Task: estimate the PBEsol result for the band of the antisymmetric Hf-Cl stretch of Cl bonded to Hf (one mode per cell) at the reacting site before the step O-HfCl3* + H2S → O-HfCl2(SH)* + HCl (earlier: HfCl4 binds at O-H and loses Cl as HCl) on (101) surface of α-cristobalite SiO2 with 4.9 Q³ silanols/nm² (1.6 nm² surface cell).
Answer: average length of the stretching bonds 2.369 Å

Task: estimate the r2SCAN-D4/SMD//B3LYP-D4 result for the aqueous cleavage of the Hf-N bond of Hf(OH)3-NHHf(OH)3 (a cluster model of the oxidised surface of a nitride of Hf) by HF with H3O⁺ (3 further explicit waters, etchant at 1 mol/L, its parts already together, a path on which the metal first binds the new group) (remark: this method missed its lab check; no saddle was found, so a constrained structure stands in for it; includes the metal's uptake of water; the metal may hold too few waters; forms with a further bridge, which can be much lower, were left out).
Answer: G(TS2) − G(separated reactants) for the Hf–N bond-breaking step at 25 °C -170.5 kJ/mol

Q: What does rev-vdW-DF2 give for the reaction star-C4* → CCC* + C* on Al/Co-terminated CoAl(110) (star-C4: three bare carbon atoms around a fourth) (remark: this method missed its lab check; the program warned about an electronic state)?
A: The forward activation barrier from the adsorbed reactant is 0.59 eV.

Q: What does RPBE give for the asymmetric 43.1° grain boundary (3 -15 5)/(13 -9 3) (Σ37) in L12 Al3Sc (remark: not checked against measurements)?
A: The grain boundary energy is 1 J/m^2.

Q: What does CCSD(T) with measured sublimation enthalpies give for the reaction Ru(CO)5(g) + 5/2 O2(g) → Ru(s) + 5 CO2(g)?
A: The heat of reaction at 298 K (ΔH) is -12.69 eV.

Task: estimate the PBEsol on rescaled r2SCAN geometries (VASP) result for B interstitial at the (111) intrinsic stacking fault in aluminum in #225 (remark: not checked against measurements).
Answer: segregation energy at the lowest-energy site in the fault (negative = bound) -0.436 eV

Q: What does PBE0-D3(BJ)//ωB97X-D3(BJ) give for gaseous Mg(NH2)2 (name: diamidomagnesium) (remark: not checked against measurements)?
A: The IE_v is 8.24 eV, the adiabatic ionisation potential (AIP) is 8.23 eV, the adiabatic electron affinity E_ea is 0.27 eV and the anion vertical detachment energy is 0.82 eV.

Task: estimate the RPBE result for interstitial B at the (211) twin boundary in C11b MoSi2 (areal solute density 1/0.85 nm⁻²) (remark: not checked against measurements).
Answer: Rice-Wang change in work of separation per solute atom, solute left in its as-cleaved position (negative if embrittling) -0.23 eV

Q: What does r2SCAN on r2SCAN+rVV10 geometries give for an isolated slab of 6 cation layers cleaved from bulk α-Al2O3 (corundum, R-3c) along the (11-20) plane (HCl adsorbed on both surfaces at 2 per 36 Å² each, indexed to lattice parameters 4.8, 4.8 and 13.0 Å) (remark: not checked against measurements)?
A: The surface energy (mean of both faces, relative to the crystal and free HCl at 0 K) is 0.65 J/m^2, the total energy referenced to the bulk alpha phase (corundum structure, R-3c) and isolated HCl molecules (T = 0 K) is 120.3 meV per cation and the ΔE per adsorbed HCl with respect to the clean film (negative when adsorption is favored) is -1.819 eV.

Task: estimate the LDA on r2SCAN+rVV10 geometries result for a free-standing (011) film of 7 cation layers cut from monoclinic (P21/c) HfO2 (bare) (remark: not checked against measurements).
Answer: surface energy (mean of both faces) 2.03 J/m^2, E_rel (reference: bulk monoclinic P21/c) 674.2 meV per cation and magnitude of the vacuum-level offset between the two faces 0.46 eV

Q: What does HSE06 give for a pair made of a H interstitial and Al replacing Si (H_i–Al_Si) in beta-silicon nitride in #176 (most stable geometry for each charge state) (remark: not checked against measurements)?
A: The V_rel (q = 0) is 6.1 Å³, the strain derivative of the formation energy in charge state 0 under tensile biaxial strain in the (001) plane is -145 meV/%, the strain derivative of the defect formation energy for uniaxial stress along [100] (tensile strain positive), charge state 0, minimum over defect orientations is -55 meV/% and the maximum ∂E_form/∂ε over orientations, uniaxial tension along [100] with lateral relaxation, charge state 0 is -21 meV/%.

Q: What does r2SCAN ΔSCF on r2SCAN+rVV10 geometries give for a surface In atom (bonded to 4 O; 4.3 Å below the adsorbate-free surface's top heavy atom) beside the adsorbed product of the step O-H* + O-GaMe2* → (O)2GaMe* + CH4 (earlier: GaMe3 binds at O-H and loses Me as CH4) on a-InGaZnO4 functionalized with OH at 6.9 groups/nm² (coverage = 0.86/nm2) (remark: its lab check passed, but had no case like this; one small patch, and a learned potential made the glass; the surface is metastable, as it has a lower form; its calibration, in a metal, may not carry over; the product may have lower forms)?
A: The In 3d5/2 binding energy (referenced to the vacuum level of the adsorbate-free surface, calibrated to one measured line) is 449.27 eV.

Q: What does HSE06 give for BiPtTe in #198 (geometry optimized at the r²SCAN level) (remark: without dispersion, so weakly bound layers or chains may lie too far apart)?
A: The average Fermi velocity is 6.51 ×10⁵ m/s.

Task: estimate the r2SCAN+rVV10 + harmonic transition-state theory on rescaled rev-vdW-DF2 geometries and vibrations result for H ingress at the Al-terminated (110) face of Al3Ta (the most weakly bound atom of an adsorbed layer of 10.0 H atoms/nm² (7 per cell), with the others left on the surface, from its most stable site on the surface to that up to 2.15 Å deep, no tunneling) (remark: not checked against measurements).
Answer: base-10 logarithm of the rate constant in s⁻¹ at 200 °C 1.9, base-10 logarithm of the rate constant in s⁻¹ at 300 °C 3.9 and base-10 logarithm of the rate constant in s⁻¹ at 400 °C 5.3

Task: estimate the r2SCAN+rVV10 result for a freestanding (100)-oriented tetragonal ZrO2 (P42/nmc) thin film with a thickness of 8 cation layers (HCl adsorbed on both surfaces at 3 per 37 Å² each, indexed to lattice parameters 3.6, 3.6 and 5.2 Å) (remark: not checked against measurements).
Answer: surface energy (mean of both faces, relative to the crystal and free HCl at 0 K) -0.33 J/m^2, ΔE vs. bulk m-phase (P21/c) and free HCl at 0 K -34.8 meV per cation and energy of the parent bulk crystal relative to the bulk monoclinic (P21/c) phase 60.9 meV per cation

Task: estimate the ωB97X-D3(BJ) result for gaseous MoO2MeCl⁻ (doublet, anion of: chloro(methyl)dioxomolybdenum).
Answer: Mo–O interatomic distance (central atom to ligand) 1.711 Å, internuclear separation R(Mo–C) 2.145 Å, internuclear separation R(Mo–Cl) 2.381 Å, C–Mo–Cl interatomic angle 92 degrees, C–Mo–O interatomic angle 106 degrees and Cl–Mo–O interatomic angle 114 degrees

Q: What does harmonic transition-state theory on optB88-vdW//rev-vdW-DF2 give for Al(CH3CH(CH2)CH3)(acac)* → Al(CH3CH(CH2)CH3)* + acac* on Al/Ni-terminated NiAl(110) (acac: acetylacetonate) (remark: the same calculation in rev-vdW-DF2 missed its lab check on barriers; DFT didn't follow the whole path)?
A: The lg(k_fwd/s⁻¹) at 200 °C is 1.2, the lg(k_fwd/s⁻¹) at 300 °C is 3.1, the lg(k_fwd/s⁻¹) at 400 °C is 4.5 and the log10 of the reverse rate constant in s⁻¹ at 300 °C, per site at unit coverages is 11.0.

Q: What does LAK on r2SCAN geometries give for an O atom (bonded to 1 In, 2 Ga and 1 Zn at 1.96 to 2.40 Å) in amorphous InGaZnO_x (In/Ga/Zn molar ratio 4/2/3) (pristine, quenched model 5) (remark: such values missed their lab check; a learned potential made the glass)?
A: The nuclear quadrupole coupling constant C_Q of ¹⁷O is -2.09 MHz.

Q: What does ωB97M-V//ωB97X-D3(BJ) give for the gas-phase abstraction WBr5 + CH3 → WBr4 + CH3Br (remark: this method missed its lab check on activation energies; strong spin-orbit coupling is left out)?
A: The activation enthalpy ΔH‡ at 298 K for the triplet pathway from isolated reactants is 2.2 kJ/mol.

Q: What does ωB97X-D3(BJ) give for gaseous NbH⁻ (quartet, anion of: niobium monohydride) (remark: a ground state's spin is unsure)?
A: The internuclear separation R(Nb–H) is 1.835 Å.

Q: What does DD-r2SCAN give for a pair made of a Mn interstitial and a substitutional B impurity (Mn_i–B_Si) in diamond cubic silicon (most stable geometry for each charge state)?
A: The V_rel (q = 0) is -10.8 Å³, the minimum dE_f/dε over defect orientations for biaxial tensile strain in the (001) plane, charge state 0 is 71 meV/%, the upper bound over defect orientations of the formation energy change per unit tensile biaxial strain in the (001) plane, defect charge 0 is 91 meV/%, the strain derivative of the defect formation energy for uniaxial stress along [110] (tensile strain positive), charge state 0, minimum over defect orientations is 22 meV/% and the maximum ∂E_form/∂ε over orientations, uniaxial tension along [110] with lateral relaxation, charge state 0 is 51 meV/%.

Task: estimate the HSE06 result for a substitutional Zn impurity (Zn_Ge) in diamond-cubic germanium in #227.
Answer: closest zinc–germanium distance, charge state 0 2.37 Å, off-center displacement of Zn (charge state 0) 0.01 Å, closest zinc–germanium distance, charge state -1 2.38 Å, off-center displacement of Zn (charge state -1) 0.03 Å, closest zinc–germanium distance, charge state -2 2.37 Å and off-center displacement of Zn (charge state -2) 0.05 Å

Q: What does optB88-vdW//rev-vdW-DF2 give for atomic H coadsorbed with 1.7 preadsorbed (CH3)3CN per nm² on Mo(110) (supercell area of 1.75 nm²) (remark: the same calculation in rev-vdW-DF2 missed its lab check on clean surfaces)?
A: The E_f [reference species: H2(g)] is -0.73 eV.

Q: What does transition-state theory on r2SCAN+rVV10 give for the reaction HfCp2Me2 → Hf(C5H5)2Me* + Me* (HfCp2Me2 = bis(cyclopentadienyl)dimethylhafnium) at a full inhibitor layer of aniline (bound by aniline → C6H6N* + ½ H2; 2.0 per nm²) on clean W(110) surface (1.48 nm² surface unit cell, gas-phase pressure of 10 Pa) (remark: not checked against measurements; from a constrained structure, not a true saddle; with estimated vibrations)?
A: The log10 of the first-order pre-exponential factor for reaction of the adsorbed species in s⁻¹ at 250 °C is 10.0 and the log10 of the forward rate constant from the adsorbed state (s⁻¹) at 250 °C is -3.0.